According to B2GP-PLYP-D3(BJ)//ωB97X-D3(BJ), the gas-phase dissociative ionization e⁻ + In(tBu)2 → In(tBu) + tBu⁺ + 2 e⁻ (remark: not checked against measurements) has a thermochemical threshold at 0 K of 7.40 eV.
According to r2SCAN+rVV10, SnCl4 adsorbed on TiN(111), with a full layer of NH in the places of the next N (coverage 1.08 per nm², intact) (remark: an idealized termination; at best metastable, as a reacted form is lower in r2SCAN+rVV10) has an adsorption-induced deformation energy of the surface of 0.52 eV, an adsorbate preparation energy of 4.56 eV, an interaction energy of the strained adsorbate and surface in the distortion/interaction analysis of -6.57 eV, a nonlocal correlation contribution to the adsorption energy (dispersion) of -0.52 eV, a zero-point energy change upon adsorption (ΔZPE) of -0.02 eV and a maximum harmonic frequency of the adsorbate of 232 cm-1.